Simulation summary

compound & space group & system & method & result \\
\hline
NiCu2Zn5 & I4/mmm & (114) surface, ending in NiCu2Zn5 over NiCu2Zn5 & DFT-r2SCAN & outward displacement of the outermost Cu atoms relative to the slab centre -0.02 angstrom; outward displacement of the outermost Zn atoms relative to the slab centre 0.14 angstrom; outward displacement of the outermost Ni atoms relative to the slab centre -0.20 angstrom \\
tetragonal TaAgAu(1 0 0) surface & P4/nmm, no. 129 & outermost layer TaAgAu, subsurface TaAgAu & DFT-r2SCAN & outward displacement of the outermost Ta atoms relative to the slab centre -0.26 angstrom; outward displacement of the outermost Ag atoms relative to the slab centre -0.07 angstrom; outward displacement of the outermost Au atoms relative to the slab centre 0.06 angstrom \\
triclinic CaAsO3(0 0 1) surface & P-1, no. 2 & outermost layer O (out of AsO2), subsurface AsO (out of AsO2) and As & DFT-r2SCAN & outward displacement of the outermost O atoms relative to the slab centre -0.23 angstrom \\
orthorhombic LiBa3Ru2O9(0 0 1) surface & Cmcm, no. 63 & outermost layer a half-occupied layer of Li, subsurface BaO3 & DFT-r2SCAN & outward displacement of the outermost Li atoms relative to the slab centre -0.54 angstrom \\
triclinic Rb4CuSi2O7(1 0 -1) surface & P-1, no. 2 & outermost layer Rb, subsurface Rb and 2 O & DFT-r2SCAN & outward displacement of the outermost Rb atoms relative to the slab centre -0.19 angstrom \\
Ba2ZnMoO6 & Fm-3m & (111) surface, ending in half a plane of Zn over BaO3 & DFT-r2SCAN & outward displacement of the outermost Zn atoms relative to the slab centre -0.60 angstrom \\
MgAl2Si2 & P-3m1 & (0001) surface, ending in half a plane of Mg over Si & DFT-r2SCAN & outward displacement of the outermost Mg atoms relative to the slab centre -0.56 angstrom \\
orthorhombic Ni3Ge2(1 0 0) surface & Pmma, no. 51 & outermost layer a half-occupied layer of NiGe2, subsurface 2 Ni & DFT-r2SCAN & outward displacement of the outermost Ni atoms relative to the slab centre -0.15 angstrom; outward displacement of the outermost Ge atoms relative to the slab centre -0.16 angstrom \\
monoclinic Cu2ZnGeTeS3(0 1 0) surface & Cm, no. 8 & outermost layer S, subsurface Cu & DFT-r2SCAN & outward displacement of the outermost S atoms relative to the slab centre 0.04 angstrom \\
orthorhombic Ho6Co2Al(1 0 0) surface & Immm, no. 71 & outermost layer Ho, subsurface Ho and Ho2Co2Al & DFT-r2SCAN & outward displacement of the outermost Ho atoms relative to the slab centre -0.38 angstrom \\
rhombohedral Y3Ag2Al7(01-12) surface & R-3m, no. 166 & outermost layer AgAl2, subsurface Y & DFT-r2SCAN & outward displacement of the outermost Ag atoms relative to the slab centre -0.05 angstrom; outward displacement of the outermost Al atoms relative to the slab centre -0.02 angstrom \\
monoclinic pentavanadium octasulfide(1 1 -1) surface & C2/m, no. 12 & outermost layer S, subsurface S and V & DFT-r2SCAN & outward displacement of the outermost S atoms relative to the slab centre 0.07 angstrom \\
trigonal BaCaAg2Sb2(0001) surface & P-3m1, no. 164 & outermost layer a half-occupied layer of Ba, subsurface Sb & r2SCAN+rVV10 & outward displacement of the outermost Ba atoms relative to the slab centre -0.38 angstrom \\
hexagonal Zr5AgSn3(0001) surface & P63/mcm, no. 193 & outermost layer a half-occupied layer of Zr2Ag, subsurface Zr3Sn3 & DFT-r2SCAN & outward displacement of the outermost Zr atoms relative to the slab centre -0.26 angstrom; outward displacement of the outermost Ag atoms relative to the slab centre -0.12 angstrom \\
trigonal Sr3Al3Ge2SbO14(10-10) surface & P321, no. 150 & outermost layer O, subsurface Sr & DFT-r2SCAN & outward displacement of the outermost O atoms relative to the slab centre -0.10 angstrom \\
Zn(NO3)2·2H2O & P21/c & (010) surface, ending in O over O, N, H, half a plane of O, H and Zn & r2SCAN+rVV10 & outward displacement of the outermost O atoms relative to the slab centre -0.06 angstrom \\